Computed values

crystal  symmetry  lab value  method  result
nitronium nitrate (N2O5)  P63/mmc  formation enthalpy = -42 kJ/mol, or -0.0622 eV/atom (solid, 298 K)  r2SCAN+D4  E$_{form}$ -0.15 eV/atom
NbSSe  P6$_3$mc  -  DFT (PBEsol)  V/N 19.8 Å³ per atom
Al$_4$Au$_3$GeLi  Imm2  -  DFT (PBEsol)  V/N 18.2 Å³ per atom
PW$_3$  I$\bar{4}$2m  -  r2SCAN meta-GGA  V/N 14.5 Å³ per atom
BCTi$_2$  P$\bar{3}$m1  -  PBEsol, quasi-harmonic to first order  mean linear thermal expansivity at 300 K calculated with the PBEsol functional 4.9 10⁻⁶/K; linear thermal expansivity α averaged from 300 K to 1000 K using the PBEsol functional 6.5 10⁻⁶/K; PBEsol Grüneisen parameter γ at 300 K 1.00
Re2AlSi  P4/mmm  -  time-dependent r2SCAN  main peak position of the TDDFT energy-loss function 23.6 eV
O$_4$SiSn  Cmcm  -  HSE06 hybrid DFT  V/N 11.8 Å³ per atom
ilmenite-type NaNbO$_3$  R$\bar{3}$  -  r2SCAN meta-GGA  electronic part of the relative permittivity (ε$_{el}$) 3.74; min. optical phonon freq. 166 1/cm; highest optical phonon frequency for q → 0 including the nonanalytic term 812 1/cm; dielectric factor 1/ε∞ − 1/ε0 in the Fröhlich coupling 0.196
HgO$_3$V  P2$_1$/c  -  r2SCAN+rVV10  static relative permittivity 15.6
Pb$_2$SnSr  P4/mmm  -  DFT (PBEsol)  V/N 29.3 Å³ per atom
MoO$_3$  Cmcm  -  r2SCAN+rVV10  magnetic moment per atom 0.00 μ_B/atom
rhombohedral I$_3$Sb  R$\bar{3}$  density = 4.85 g/cm³  r2SCAN+D4  ρ$_{calc}$ 4.94 g/cm^3; decomposition energy (negative if stable) -119 meV per atom